Simulation summary

- bare monoclinic HfO2(-111), C atom (bonded to O and Mo; one of 5 alike) of intact adsorbed Mo(CO)6, coverage 0.76 per nm²: r2SCAN+rVV10 bond length C-O 1.14 Å, bond length C-Mo 2.09 Å, height above the adsorbate-free surface's top heavy atom 4.1 Å
- fluorinated α-Al2O3(0001), with 15.3 F per nm², reaction AlCl* + F* + SiCl4(g) → AlCl2* + SiFCl3(g) at a top Al atom (originally bonded to 3 O and 3 F), 1.37 nm² cell: ωB97M-V//r2SCAN+rVV10 (remark: not checked against measurements; a state may be metastable) reaction energy of the ligand's uptake 0.73 eV
- a single Cu adatom on bare cubic TaN(100), distorted: r2SCAN+rVV10 (remark: this method missed its lab check on metal adatoms; the slab's magnetism may be an artefact; a soft, vacancy-free slab, unlike the real crystal) adsorption energy from the free atom (negative if bound) -2.456 eV
- an isolated pair of neutral Rh and Ir atoms, lowest electronic state found, relative to the separate atoms: scalar-relativistic Hartree-Fock (remark: not checked against measurements) interaction energy (0.9 Å apart) 412.0 eV, interaction energy (1 Å apart) 247.6 eV
- I (iodine) (Immm), r2SCAN-optimized geometry with lattice parameters a < b < c: r2SCAN + Boltzmann transport with a constant relaxation time (remark: this method missed its lab check on Hall coefficients for a constant mean free path; without dispersion, so weakly bound layers or chains may lie too far apart; the lattice has imaginary phonons at 295 K in one or more functionals; a component's sign depends on the scattering that is assumed; so anisotropic that a polycrystal's value can lie far from the mean; numerically unsure, as it hardly conducts in one direction) ordinary weak-field Hall coefficient at 295 K (negative if electron-like) (field along a) 6.47 ×10⁻¹⁰ m³/C, ordinary weak-field Hall coefficient at 295 K (negative if electron-like) (field along b) -0.396 ×10⁻¹⁰ m³/C, ordinary weak-field Hall coefficient at 295 K (negative if electron-like) (field along c) 0.759 ×10⁻¹⁰ m³/C, ordinary weak-field Hall coefficient at 295 K (negative if electron-like) (averaged over directions) 2.28 ×10⁻¹⁰ m³/C
- gas-phase reaction Sb(NMe2)3 → SbH(NMe2)2 + MeN=CH2: PBE0-D3(BJ) (remark: not checked against measurements) activation enthalpy at 298 K (one step) 225.6 kJ/mol, activation entropy at 298 K and 1 bar (one step) 2 J/(mol K)
- the reaction MoH2Cp2(g) + 6 O3(g) → Mo(s) + 8 CO2(g) + 2 CO(g) + 6 H2(g): ωB97M-V with measured sublimation enthalpies (remark: this method missed its lab check) reaction enthalpy at 298 K -48.39 eV
- Y-doped monoclinic HfO2 (P21/c) with Y on 12.5% of cation sites and charge-compensating vacancies on 3.12% of O sites, in-plane lattice fixed to the polar phase's (111) plane at +2% biaxial strain, most stable orientation of this phase, one Hf28Y4O62 special quasirandom structure: LDA (remark: not checked against measurements) mean static permittivity (at fixed strain) 18.0, static permittivity normal to the film (at fixed strain, with its long axis at about 55° to the film's normal, its twofold axis at about 55° to the film's normal and the normal within its obtuse angle) 18.4, mean optical permittivity 4.98, lowest principal static permittivity (at fixed strain) 15.8, middle principal static permittivity (at fixed strain) 18.6, highest principal static permittivity (at fixed strain) 19.6
- amorphous SiOₓ (x = 1.75) containing one interstitial Li atom, charge q = +1, average of all cells: r2SCAN (remark: the glass is a bond-switching model) net spin moment (at the start of migration) 0 μB, distance from Li to its nearest atom (at the start of migration) 1.96 Å, strain energy of the glass (at the start of migration) 0.50 eV
- clean Ir(111), surface Ir atom (bonded to 9 Ir, and to Si of the adsorbate; 0.1 Å above the adsorbate-free surface's top heavy atom; one of 2 alike) beside reacted SiH2I2 (split into SiH (on Ir), H (on Ir) and 2 × I (on Ir)), at a coverage of 0.98/nm²: RPBE ΔSCF on r2SCAN+rVV10 geometries (remark: its lab check passed, but had no case like this; other products may be lower) core-level Ir 4f7/2 binding energy (from the Fermi level, calibrated to one measured line) 60.38 eV, core-level Ir 4f7/2 binding-energy shift (relative to the substrate's own line) -0.43 eV
- gaseous IrO4, name: iridium tetroxide: binary-encounter-Bethe (BEB) theory on Hartree-Fock orbitals with an ωB97M-V threshold (remark: not checked against measurements; its ionization threshold is unsure; Hartree-Fock's electronic state may differ from DFT's) total electron-impact ionization cross section at 100 eV 8.58 Å², total electron-impact ionization cross section at 200 eV 7.70 Å², total electron-impact ionization cross section at 500 eV 4.99 Å², total electron-impact ionization cross section at 1000 eV 3.15 Å²
- gaseous Ru(OMe)2, name: dimethoxoruthenium: ωB97M-V//ωB97X-D3(BJ) (remark: a ground state's spin is unsure) change in the cation's energy on relaxing from the neutral's geometry -0.80 eV
- zircon-type hafnium silicate, H interstitial neighboring a H interstitial, most stable geometry for each charge state: HSE06 (remark: the pair may not be bound; not checked against measurements) change in formation energy at a hydrostatic volume change of -1.5% (charge +2, Fermi level at the valence band top) 94 meV, change in formation energy at a hydrostatic volume change of +1.5% (charge +2, Fermi level at the valence band top) -94 meV, change in formation energy at -2% biaxial strain in the (001) plane (charge +2, Fermi level at the valence band top) 154 meV, change in formation energy at +2% biaxial strain in the (001) plane (charge +2, Fermi level at the valence band top) -137 meV, change in formation energy at -1% strain under uniaxial stress along [100] in the most favourable orientation (charge +2, Fermi level at the valence band top) -30 meV, change in formation energy at +1% strain under uniaxial stress along [100] in the most favourable orientation (charge +2, Fermi level at the valence band top) -107 meV
- WF6 over hydroxylated h-La2O3(0001) (hexagonal, 10.0 OH per nm²), coverage 0.83 × 10¹⁴ cm⁻², molecular state: r2SCAN+rVV10 (remark: partly dissociated, with a bond stretched by over 18%; one of several forms of this termination; the surface is metastable, as it has a lower form; a bond of the surface opens) net Bader charge on the adsorbate -0.83 e, vacuum level shift on adsorption 1.24 eV
- H atom at an interstitial site inside a suspended 2H-WS2 monolayer: dielectric-dependent range-separated hybrid r2SCAN (remark: depends on the cell's size; the same atoms are lower as another defect; such values missed their lab check) transition level above valence band (0/-1) 2.81 eV, transition level below conduction band (0/-1) 0.11 eV, transition level relative to the vacuum level (0/-1) -3.62 eV
- amorphous In-Ga-Zn-O (In:Ga:Zn = 2:1:2), O atom (bonded to 1 Ga and 2 Zn; 3.47 Å from the defect) at an O vacancy holding one H (charge +1; as H on metal; the missing O was bonded to 1 In and 2 Ga; nearest metals Ga at 2.1 Å, Ga at 2.4 Å, In at 2.7 Å, Zn at 3.2 Å and Zn at 3.2 Å): r2SCAN (remark: not checked against measurements; a learned potential made the glass; without the cell's charged background, about 0.2 eV higher per unit of positive charge; with the core hole its sign may differ) initial-state O 1s binding-energy shift (relative to its element's mean in the defect-free film) -0.12 eV, initial-state O 1s binding-energy shift (relative to the same atom without the defect) 0.02 eV
- wurtzite gallium nitride, N interstitial, M_tot = 2 μ_B at q = +1, M_tot = 1 μ_B at q = 0: HSE06 (remark: such values missed their lab check) emission width at 0 K (hole capture at charge 0) 0.49 eV
- perovskite SrTiO3 with 1 Zr for Ti in 4 formula units, (001) film at +2% biaxial strain, space group P1, pseudocubic axes a ≤ b, single domain at 0 K and fixed strain: LDA (remark: the same calculation in r2SCAN+rVV10 missed its lab check; for one orientation of the dopants; the field probably drives it into or near another form; the cell is polar, so this may be a frozen ferroelectric's response; r2SCAN+rVV10 missed a lab check of how strain shifts anatase's soft mode; omits the quantum motion that keeps real SrTiO3 non-polar) polarization induced by 1 MV/cm (normal to the film, in the softer sense) 16.38 μC/cm², energy density stored at 1 MV/cm (normal to the film, in the softer sense) 8.20 J/cm³
- beta-Si3N4 (P63/m), Ti on Si's site, charge -1, spin 1/2, about Cs symmetry: r2SCAN on HSE06 geometries net spin on all the N atoms 0.11 electrons, net spin on all the Si atoms 0.09 electrons, net spin on all the Ti atoms 0.81 electrons
- O vacancy in amorphous ZrO2 stack with Pt(111) electrodes, d = 2.1 Å from the electrode's outermost plane, interface 2, 1 Pt + 3 Zr coordination, 9.9×10¹³ cm^-2: PBEsol (remark: one site in one model; includes a wider rearrangement of the stack; not checked against measurements) formation energy at the electrode's Fermi level (against O2 molecules) 2.61 eV, scavenging energy to move this site's O into the electrode (negative if favourable) (between the electrode's inner atoms) 3.68 eV, energy to move this site's O to the nearer interface (negative if favourable) 1.24 eV
- reaction of the OH⁻ ion with Si(GeH3)2(OH)-H (a cluster model of SiGe) in water that breaks the Si-H bond, with 3 extra explicit water molecules and 1 M etchant, via an associative route: ωB97M-V/C-PCM//B3LYP-D4 (remark: this method missed its lab check) Gibbs energy of the reactant complex relative to the separated reactants (25 °C) -17.2 kJ/mol, Gibbs energy of the first transition state relative to the separated reactants (Si-O forms and 2 H transfers, 25 °C) 30.8 kJ/mol, Gibbs energy of the first intermediate relative to the separated reactants (adduct, 25 °C) -8.0 kJ/mol, Gibbs energy of the second transition state relative to the separated reactants (Si-H breaks, 25 °C) 35.3 kJ/mol, Gibbs energy of the second intermediate relative to the separated reactants (with the bond broken and a new group on the center, 25 °C) 16.3 kJ/mol, Gibbs energy of the product complex relative to the separated reactants (25 °C) -90.5 kJ/mol
- Pt2Si (diplatinum silicide) (I4/mmm), N interstitial: PBEsol (remark: not checked against measurements) formation energy relative to that of N's most stable site (extreme Pt-rich limit, where a native defect costs no energy) 0.00 eV, formation energy relative to that of N's most stable site (extreme Si-rich limit, where a native defect costs no energy) 1.49 eV, formation energy relative to that of N's most stable site (chemical potentials midway between their two extremes) 0.72 eV
- Sc-doped wurtzite GaN with Sc on 45.8% of cation sites, stress-free, single Ga26Sc22N48 special quasirandom structure, lowest-barrier path found without constraints for polarization reversal in 48 formula units: PBEsol (remark: not checked against measurements) switching barrier 64.6 meV per formula unit
- gaseous Fe(C2Me2)(CO)3⁺, quartet, cation of: (2-butyne)tricarbonyliron: ωB97X-D3(BJ) (remark: a ground state's spin is unsure) shortest Fe-C distance (center to ligand) 1.982 Å, longest Fe-C distance (center to ligand) 2.269 Å, smallest C-Fe-C angle 107 degrees, largest C-Fe-C angle 112 degrees, smallest C-Fe-C2Me2 angle 108 degrees, largest C-Fe-C2Me2 angle 113 degrees
- gaseous TeMe(SMe), name: (methanethiolato)(methyl)tellurium: binary-encounter-Bethe (BEB) theory on Hartree-Fock orbitals with an ωB97M-V threshold (remark: not checked against measurements) electron-impact ionization rate coefficient (Maxwellian electrons, kT = 2 eV) 9.8e-16 m³/s, electron-impact ionization rate coefficient (Maxwellian electrons, kT = 3 eV) 5.9e-15 m³/s, electron-impact ionization rate coefficient (Maxwellian electrons, kT = 5 eV) 3e-14 m³/s, electron-impact ionization rate coefficient (Maxwellian electrons, kT = 10 eV) 1.3e-13 m³/s
- bare Ge(001)-(2×1) surface, biaxial strain −1.5%, reaction SiH2Cl2(g) → SiHCl2* + H* (dissociative adsorption) at the two atoms of one dimer (bare Ge and bare Ge), A = 2.48 nm² per surface cell: r2SCAN+rVV10 (remark: not checked against measurements) adsorption energy before reaction (negative if bound) -0.43 eV, reaction energy (from the separated reactants to the product) -1.67 eV
- bixbyite-structure In2O3(111) fluorinated to 3.4 F per nm², reaction In* + 3 F* + Hhfac(g) → In vacancy + InF2(hfac)(g) + HF(g) at a top In atom (originally bonded to 3 O and 3 F), surface area of 1.78 nm² per cell: RPBE//r2SCAN+rVV10 (remark: r2SCAN+rVV10 missed its lab check on which materials etch) overall reaction energy per atom removed 3.39 eV
- gas-phase EI fragmentation pathway HC3N + e⁻ → NCCC + H⁺ + 2e⁻, parent molecule: cyanoacetylene: ωB97M-V//ωB97X-D3(BJ) thermochemical threshold energy at 0 K 19.37 eV
- surface reaction ScHCl2_ads → ScCl2_ads + H_ads on Al3Sc(111), Al/Sc termination: RPBE//rev-vdW-DF2 activation barrier from the adsorbed reactant 0.15 eV
- gas-phase reaction Al(OiPr)3 + NH3 → Al(NH2)(OiPr)2 + iPrOH: r2SCAN-D4//PBE0-D3(BJ) (remark: not checked against measurements; the saddle lies below the separated products; the reactants first form a complex; the barrier from the reactants' complex may be much higher) activation enthalpy at 298 K (one step, from separated reactants) -43.4 kJ/mol
- amorphous In-Ga-Zn oxide (In:Ga:Zn = 2:3:1), 36 Ga atoms, defect-free, quenched sample 2: r2SCAN (remark: such values missed their lab check; a learned potential made the glass) mean size of the quadrupole coupling C_Q of ⁷¹Ga (over all) 16.2 MHz, mean size of the quadrupole coupling C_Q of ⁷¹Ga (over the 23 bonded to 4 O) 17.0 MHz, mean size of the quadrupole coupling C_Q of ⁷¹Ga (over the 12 bonded to 5 O) 15.2 MHz
- H at an interstitial site in amorphous In-Ga-Zn oxide (In:Ga:Zn = 3:2:1 at. ratio), charge: -1, species: hydroxyl, metal neighbors of O: Ga 1.94 Å, Zn 2.08 Å, In 2.36 Å, H to next O: 1.52 Å: r2SCAN (remark: a learned potential made the glass; this method's wavenumbers just missed their lab check) harmonic O-H stretch wavenumber 2652 cm-1, O-H bond length 1.019 Å, Bader charge of H 0.63 e